Computed values

According to r2SCAN+D4, ThZrSb2Te2 (Imm2) has a polarization-dependent reflectance difference (1064 nm) of 48 points.